1. WTiRu2O8 in P2/m: RPBE (remark: doubtful: it includes the strain energy of another functional's geometry) heat of formation -1.5 eV atom⁻¹